With r2SCAN, we obtain for Mg2PdO3 in Immm a formation energy of -1.99 eV/atom.
Calculations on Ca2Ir2In in Immm with PET-OMAD-S (machine-learned potential) yield a formation energy of -0.43 eV/atom.
Calculations on Cu4P6N12O in I-43m with PBEsol yield a formation energy of -0.23 eV/atom.
Calculations on Ni4Al in I4/m with HSE06 (remark: doubtful: it includes the strain energy of another functional's geometry) yield a formation energy of -0.23 eV/atom.